Q: What does r²SCAN on r²SCAN+rVV10 geometries give for a surface Cu atom (bonded to 8 Cu, and to Ru of the adsorbate; level with the adsorbate-free surface's top heavy atom; one of 3 alike) beside intact adsorbed Ru(EtCp)2 on clean Cu(100) (adsorption density 0.99 nm⁻²) (remark: partly dissociated, with a bond stretched by over 18%)?
A: The Bader effective charge of copper in the ground state is 0.05 e and the Q$_{Bader}$ of Cu (final state, incl. core-hole charge) is 0.55 e.